Computed values

formula & functional & result \\
\hline
Pd(100) homoepitaxy at 445 K and a deposition rate of 0.5 ML/s & PBE & on-terrace diffusion activation energy E$_{a}$ 0.730 eV; total barrier for downward step crossing 0.856 eV \\
Au on Pd(100), at 350 K and 0.2 ML/s & PBE & on-terrace diffusion activation energy E$_{a}$ 0.594 eV; total barrier for downward step crossing 0.502 eV \\
Pd on Rh(100) (substrate temperature 450 K, deposition rate 0.05 ML/s) & VASP (PBE) & on-terrace diffusion activation energy E$_{a}$ 0.694 eV; decimal logarithm of the island density per square centimetre 11.99; uncovered seed fraction at 1 ML 7.76 %; atoms exchanged into the seed 0.0 % \\